[PET-OMat-S (machine-learned potential)] Al3Fe2Mn [P4/mmm, No. 123]: bulk modulus = 155 GPa